DFT results

tetragonal Pd3Zn2In [P4/mmm, No. 123] was studied in LDA, where its N(E) within ~0.2 eV of EF equals 0.388 states/eV per atom.
tetragonal NaGeO [I4/mmm, No. 139] was studied in MACE-MPA-0 (machine-learned potential), where its atomic volume equals 20 Å³ per atom.
tetragonal BaAg2AlSe4 [I-42m, No. 121] was studied in HSE06, where its atomic volume equals 26 Å³ per atom.
In the lab, Cd0.75Hg0.25Te (alloy, F-43m) shows an optical gap of 1.15 eV (film, electrodeposited as x = 0.72, annealed at 300 C with Hg loss, optical absorption). orthorhombic Cd3HgTe4 [Pmm2, No. 25] was studied in mBJ, where its theoretical direct band gap equals 1.186 eV.
Within r2SCAN+SOC, hexagonal ZrHfGa4 [P6/mmm, No. 191] is found to have an atomic volume of 17 Å³ per atom.
AlGaSSe2 [P1] was studied in PBEsol0 (remark: doubtful: it includes the strain energy of another functional's geometry), where its E − E(Pmm2 ordering) equals 0.831 meV/atom.
cubic CsTaCl6 [F-43m, No. 216] was studied in MS-B86bl (remark: doubtful), where its direction-averaged hole mass mh (harmonic mean) equals 6.057 m_0.
tetragonal LaMnTiGe2 [I-4m2, No. 119] was studied in MS-PBEl (remark: doubtful), where its magnetic moment equals 0.4 μ_B/atom.
Y2Ni3SnGe4 [P-4m2] (on the lattice of Y2Ni3AlGe4) was studied in vdW-DF-cx, where its N(E) within ~0.2 eV of EF equals 0.315 states/eV per atom.
Within r2SCAN, tetragonal BaSmFe2O5 [P4/mmm, No. 123] is found to have a ΔEf of -2.5 eV/atom.
Within PBE0, rhombohedral CaSiF6 [R-3, No. 148] (under uniaxial strain of -1% in the [0001] direction) is found to have a theoretical direct band gap of 10.52 eV and a median optical transition energy of 20.18 eV.
Within HSE06, tetragonal Ag5F4I [I4/m, No. 87] ((001) in-plane biaxial strain of +2.25%, no out-of-plane cell relaxation) is found to have a theoretical VBM–CBM gap of 1.8 eV.